Task: estimate the optB88-vdW on rev-vdW-DF2 geometries result for an ordered monolayer of the thiol C10H5F17S (R-SH → RS* + H*, R = 1H,1H,2H,2H-perfluorodecyl, H* on a surface anion) on clean GaN(10-10) (coverage 2.03 molecules nm⁻², 1 per surface cell) (remark: not checked against measurements).
Answer: reaction energy per molecule (from the uncoated surface and the gas, negative if favourable) -3.96 eV